[MACE-MPA-0 (machine-learned potential)] LiBiO3 (R-3c): lowest zone-center optical phonon frequency (negative if imaginary) = -132.6 cm-1
[PBE] Li9Ge4 (P63/mmc): lowest zone-center optical phonon frequency (negative if imaginary) = 35.85 cm-1
[PBE] Al₂NP (#160), uniaxial [0001] strain of -2.25%, laterally clamped: lowest zone-center optical phonon frequency (negative if imaginary) = 147.1 cm-1
[PET-OMat-S (machine-learned potential)] CoBr₂ (cobalt bromide), two-dimensional crystal: lowest zone-center optical phonon frequency (negative if imaginary) = 87.55 cm-1
[PET-OMat-S (machine-learned potential)] Ti₂CN (#123): lowest zone-center optical phonon frequency (negative if imaginary) = 294.8 cm-1
[PET-OMat-S (machine-learned potential)] PdSr₂O₃ (#71), ε_biax = +3.6% in the (001) plane: lowest zone-center optical phonon frequency (negative if imaginary) = -51.65 cm-1
[PBEsol] Zn₂SSe (#115), ε_biax = +3% in the (100) plane: lowest zone-center optical phonon frequency (negative if imaginary) = 78.89 cm-1
[MACE-MPA-0 (machine-learned potential)] HfGa₄GeSi₂O₁₄ (#8): lowest zone-center optical phonon frequency (negative if imaginary) = -79.41 cm-1
[r²SCAN+rVV10] trigonal Se (P3221), -1.5% uniaxial strain along [11-20] (remark: doubtful: it relaxed to a cell whose proportions differ from the given one's by over 8%): lowest zone-center optical phonon frequency (negative if imaginary) = 110.0 cm-1
[PET-OMat-S (machine-learned potential)] WZrNb₂Ta₂N₆ (#174): lowest zone-center optical phonon frequency (negative if imaginary) = 156.5 cm-1
[MACE-MPA-0 (machine-learned potential)] ZnMgO₂ (#166), ε_biax = +2.4% in the (0001) plane: lowest zone-center optical phonon frequency (negative if imaginary) = 144.1 cm-1
[PBE+D3(BJ)] GaInP₂ (#160), at the lattice parameters of InGaAs₂: lowest zone-center optical phonon frequency (negative if imaginary) = 69.56 cm-1
[PBE] Al2Ti (Fm-3m): lowest zone-center optical phonon frequency (negative if imaginary) = 232.2 cm-1
[PBEsol] ZnMgSe₂ (#156), ε_biax = +0.8% in the (0001) plane: lowest zone-center optical phonon frequency (negative if imaginary) = 51.01 cm-1
[PBEsol] HfZrO4 (P-4m2), +1.5% biaxial strain in the (100) plane: lowest zone-center optical phonon frequency (negative if imaginary) = -37.93 cm-1, average high-frequency dielectric constant = 5.348, directionally averaged long-wavelength refractive index = 2.313
[SevenNet-l3i5 (machine-learned potential)] Heusler FeNi2Si (Fm-3m): lowest zone-center optical phonon frequency (negative if imaginary) = 138.2 cm-1
[r2SCAN] ZnSiO₃ (zinc metasilicate) (#12), uniaxially strained by +1% along [010]: lowest zone-center optical phonon frequency (negative if imaginary) = 107.6 cm-1
[PBEsol] MoW₄ (#166): lowest zone-center optical phonon frequency (negative if imaginary) = 163.2 cm-1
[EDIP (force field)] wurtzite silicon carbide, ε_biax = -0.75% in the (0001) plane: lowest zone-center optical phonon frequency (negative if imaginary) = 306.5 cm-1
[PBEsol] ZrHfGe₂O₈ (#119): lowest zone-center optical phonon frequency (negative if imaginary) = 97.58 cm-1, average high-frequency dielectric constant = 4.413, directionally averaged long-wavelength refractive index = 2.101, linear birefringence (e-ray index minus o-ray index) = 0.117
[LDA] GaInPAs (#156): lowest zone-center optical phonon frequency (negative if imaginary) = 51.41 cm-1
[PBEsol] Al₂CuNi (#123), (001)-plane biaxial strain: +3.6%, cell clamped out of plane: lowest zone-center optical phonon frequency (negative if imaginary) = 130.1 cm-1
[PET-MAD-S 1.6 (machine-learned potential)] cubic K2SnCl6 (Fm-3m), +2.25% biaxial strain in the (001) plane, other dimensions held: lowest zone-center optical phonon frequency (negative if imaginary) = -43.73 cm-1
[PBEsol] CuKH₃ (#140) (remark: doubtful: the cell's symmetry or starting geometry may have kept it from a lower structure): lowest zone-center optical phonon frequency (negative if imaginary) = 86.49 cm-1